Simulation summary

## SrAu2P (I-4m2), Te substituting for P, 1 in 9
DFT-r2SCAN results
D(E) averaged from about 0.4 eV below to about 0.4 eV above EF: 0.324 states/eV per atom

## BiCu7O12 (Im-3, no. 204), neutral oxygen vacancy, 40-atom cell
DFT (LDA) results
D(E) averaged from about 0.4 eV below to about 0.4 eV above EF: 0.505 states/eV per atom

## Ir3MgSr2Sb4 (C222, no. 21), palladium substituting for iridium (4-fold site), 1 in 9
DFT-r2SCAN results
D(E) averaged from about 0.4 eV below to about 0.4 eV above EF: 0.433 states/eV per atom

## SnHgAg2S2Te2 (C2, no. 5), thallium substituting for mercury, 1 in 4
WC results
remark: doubtful
net spin magnetisation per cell: 0.000 Bohr magnetons
largest on-site spin moment: 0.000 Bohr magnetons

## UBi2O6 (P-3m1)
HSEsol results
calculated band gap: 3.23 eV

## CoYSi (P4/nmm, no. 129), neutral silicon-on-cobalt antisite defect, 24-atom cell
HLE17 results
D(E) averaged from about 0.4 eV below to about 0.4 eV above EF: 0.688 states/eV per atom
spin polarization ratio near the Fermi energy: 18.24 %
net spin magnetisation per cell: 6.334 Bohr magnetons
largest on-site spin moment: 0.660 Bohr magnetons

## CaAuInGa (C2/m)
DFT-PBEsol results
frequency of the lowest Γ-point optical mode (negative values denote imaginary frequencies): 64.00 1/cm

## Co3Ni5 (P2/m)
DFT-PBEsol results
D(E) averaged from about 0.4 eV below to about 0.4 eV above EF: 1.171 states/eV per atom
spin polarization ratio near the Fermi energy: -66.20 %
largest on-site spin moment: 1.707 Bohr magnetons

## Co3Ru6Mo (P3m1, no. 156), gold substituting for ruthenium (site 4 of 6), 4.17% Au
DFT-PBEsol results
D(E) averaged from about 0.4 eV below to about 0.4 eV above EF: 1.063 states/eV per atom
spin polarization ratio near the Fermi energy: -7.88 %
net spin magnetisation per cell: 14.45 Bohr magnetons
largest on-site spin moment: 1.447 Bohr magnetons

## SbRh3 (Pm-3m, no. 221)
PET-OMAD-S (machine-learned potential) results
mean atomic volume: 14.9 A^3/atom

## ZnTi8Sb2 (C2/m, no. 12)
PET-MAD-S 1.6 (machine-learned potential) results
isotropic shear modulus μ (Hill approximation): 36.96 GPa
aggregate Young's modulus Y (VRH): 98.79 GPa
polycrystalline Poisson's ratio ν (Hill average): 0.337
polycrystalline longitudinal elastic wave velocity vl: 5.044 km s⁻¹
transverse sound velocity vt of the polycrystalline aggregate: 2.503 km s⁻¹
Debye temperature from elastic constants: 320.9 K

## TiAgScS4 (Imma, no. 74), antimony substituting for titanium, 1 in 4
DFT-HSE06 results
remark: doubtful: it includes the strain energy of another functional's geometry
ΔE_sub: 3.87 eV

## BiZn3Pd12 (P4/mmm, no. 123), magnesium substituting for zinc (site 2 of 2), 1 in 6
r2SCAN+SOC results
D(E) averaged from about 0.4 eV below to about 0.4 eV above EF: 0.733 states/eV per atom

## ordered PbSbO2I0.5Cl0.5 (Amm2, no. 38)
DFT-PBEsol results
orientationally averaged effective hole mass (harmonic average): 2.057 m0
isotropic shear modulus μ (Hill approximation): 22.81 GPa
aggregate Young's modulus Y (VRH): 58.59 GPa
max. Γ phonon freq. (computed cell): 536.3 1/cm
ΔH_mix relative to PbSbO2I (Cmcm) and PbSbO2Cl (Cmcm): 16.18 meV/atom
polycrystalline Poisson's ratio ν (Hill average): 0.284

## TlLiCl4 (C2/m, no. 12), ultrathin sheet, 2 layers
rVV10 results
VBM depth below vacuum: 8.12 eV

## Al3Cu2NiHf2Sc (Amm2, no. 38)
DFT-PBEsol results
remark: without LO-TO splitting
highest Γ-point phonon frequency: 366 1/cm

## In5As3S3 (Pm, no. 6), cadmium substituting for indium (next to 4 As), 1 in 15
TPSSh results
remark: doubtful
calculated widest gap in the density of states around EF: 0.601 eV
net spin magnetisation per cell: 0.000 Bohr magnetons
largest on-site spin moment: 0.000 Bohr magnetons

## La4InGa2 (R-3m), Si substituting for In, 1 in 4
DFT (LDA) results
remark: doubtful: it includes the strain energy of another functional's geometry
ΔE_sub: 0.17 eV

## Ru3Rh (Imm2), (100) surface, 8.1 Å film
optB88-vdW results
workfunction: 4.80 eV

## In3Pd2Hf3 (10-10) surface (P-62m, no. 189), 19.3 Å film
AM05 results
workfunction: 3.75 eV

## AlCuRhSc (110) surface (F-43m, no. 216), 10.9 Å film
DFT (LDA) results
calculated band gap: 0.00 eV

## PdZrSi (Pnma, no. 62), indium substituting for palladium, 1 in 8
DFT-HSE06 results
calculated energy gap between occupied and unoccupied states: 0.000 eV

## chalcopyrite CdSnP2 (I-42d), Mn substituting for Cd, 1 in 8
DFT-r2SCAN results
a: 5.918 angstrom
c-axis length: 11.56 angstrom
doped-site bond distance d_avg, averaged over the 4 nearest neighbours: 2.476 angstrom
volumetric strain based on volume per atom: -0.914 %

## CrScO4 (I4_1/amd, no. 141)
DFT-HSE06 results
remark: doubtful: it includes the strain energy of another functional's geometry
ΔEf: -2.45 eV per atom